Simulation summary

At the PBEsol ΔSCF on r²SCAN+rVV10 geometries level, an In atom (in C2H6In; bonded to 2 C, and to 2 P of the surface) of the adsorbed product of the step InMe3 → InMe2* + Me* on bare InP(110) (coverage 0.68 per nm²) (remark: its lab check passed, but had no case like this; the product may have lower forms) shows a core-level In 3d5/2 binding-energy shift (relative to the substrate's own line) of 0.15 eV.

At the HSE06 ΔSCF on r²SCAN+rVV10 geometries level, a surface In atom (bonded to 5 O; 1.5 Å below the adsorbate-free surface's top heavy atom) beside the adsorbed product of the step O-H* + MgCp2 → O-Mg(C5H5)* + CpH on hydroxyl-terminated bixbyite In2O3(111) with 3.4 bridging OH groups per square nanometer (at a coverage of 0.56/nm²) (remark: its lab check passed, but had no case like this; the product may have lower forms) shows a core-level In 3d5/2 binding-energy shift (relative to the substrate's own line) of 0.56 eV.

According to RPBE ΔSCF on r²SCAN+rVV10 geometries, an In atom (bonded to 3 Cl, and to 3 Rh of the surface) of intact adsorbed InCl3 on uncovered (111) face of rhodium (at a coverage of 1.01/nm²) (remark: not checked against measurements; at best metastable, as a reacted form is lower) has a core-level In 3d5/2 binding-energy shift (relative to In bonded to 3 Cl in gaseous InCl3, after adding the adsorbate-free surface's work function) of -4.19 eV.

According to RPBE ΔSCF on r²SCAN+rVV10 geometries, an In atom (in C2H6In; bonded to 2 C, and to 2 N of the surface) of the adsorbed product of the step N-H* + InMe3 → N-InMe2* + CH4 on TiN(111), with a full layer of NH in the places of the next N (coverage 1.08 per nm²) (remark: not checked against measurements; an idealized termination; the product may have lower forms; the hole is probably overscreened in this small cell) has a core-level In 3d5/2 binding-energy shift (relative to In bonded to 3 C in gaseous InMe3, after adding the adsorbate-free surface's work function) of -3.38 eV.